First-principles data

According to DFT (r2SCAN), the (0001) surface of AlGe2Si2As (P3m1) (remark: may be polar) has a surface energy σ of 1.4 J/m^2. At the DFT (r2SCAN) level, Be2N8Si5 (P21/m) shows a bulk modulus K of 214 GPa. At the r2SCAN+rVV10 level, the (01-12) face of In2Sn (P-3m1) shows a surface energy σ of 0.5 J/m^2. According to DFT (r2SCAN), Au3Hg (P63/mmc) has a magnetic moment per atom of 0.0 Bohr magnetons per atom. According to r2SCAN+rVV10, AgAlHg2Te4 (I-42m) has a density of 6.70 g/cm³, an E_compound − E_competing phases of 2 meV/atom and a cohesion energy of 2.58 eV per atom. At the r2SCAN+rVV10 level, As2PdSe5Tl2 (C2/c) shows a magnetic moment per atom of 0.0 Bohr magnetons per atom. According to Boltzmann equation in PET-MAD, on a structure that the potential relaxed and DFT didn't, Cs4In2Mg7Sb12Sn2 (P23) (temperature: 300) has a ratio of coherences' conductivity κC to total lattice thermal conductivity at 300 K (Boltzmann equation, machine-learned force field) of 60.17 %, a proportion of heat-carrying phonon scattering due to 4-phonon interactions at 300 K (Peierls-Boltzmann equation, machine-learning force field) of 19.4 %, a Λ at κ_cum/κL = 0.5 (MLP-based phonon BTE, 300 K) of 2.1 nm, a κL along a at 300 K (MLIP, BTE) of 0.20 W/m-K, a κL along b at 300 K (BTE, MLIP) of 0.20 W/m-K and a lattice thermal conductivity along the c axis at 300 K (BTE, MLIP) of 0.20 W/m-K. According to DFT (r2SCAN), N4Sc3Ta (Cmmm) has a highest zone-centre vibrational wavenumber excluding the longitudinal-optical (LO) shift of 623 cm⁻¹, a frequency of the lowest-lying optical mode of 163 cm⁻¹ and an rms vibrational wavenumber of 407 cm⁻¹. According to DFT (r2SCAN), CrCs2Te2 (Ibam) (remark: the magnetic order is undecided) has a magnetic moment per atom of 0.8 Bohr magnetons per atom. At the HSE06, on the structure from r2SCAN+U level, Ca2CrVO6 (P21/c) shows an optical dielectric constant of 6.10. According to r2SCAN+rVV10, the (211) face of AgGaH6K2 (Fm-3m) has a surface energy σ of 0.4 J/m^2. According to Boltzmann equation in r2SCAN+rVV10, CdGa2P4Sn (P-42m) (temperature: 300) has a mean phonon thermal conductivity κph at 300 K calculated using r2SCAN with van der Waals corrections of 30.8 W/m-K, a lattice thermal conductivity along the least conductive direction at 300 K (BTE, r2SCAN) of 29.21 W/m-K, an anisotropy factor κ_lat(max)/κ_lat(min) at T = 300 K from the BTE with the r2SCAN meta-GGA of 1.08, a mean ratio of phonon line width to phonon frequency at 300 K (DFT-BTE, r2SCAN) of 0.29 % and a fraction of the phonon thermal conductivity carried by interband tunneling at 300 K (r2SCAN BTE) of 0.17 %. According to r2SCAN+U, O4TaTi (P21/c) has a modulus of rigidity (G) of 106 GPa and an elastic modulus of 275 GPa. At the r2SCAN, from the Fermi surface level, Ge2NaSr2 (P4/mbm) shows an average plasma frequency of 2.78 eV. According to DFT (r2SCAN), the (100) surface of Ti2MoSi (Ama2) has a work function of 3.6 eV. At the r2SCAN+rVV10 level, O2SeY2 (P63/mmc) (temperature: 300) shows a c-axis lattice thermal conductivity at 300 K from the Boltzmann transport equation with r2SCAN of 13.07 W/m-K.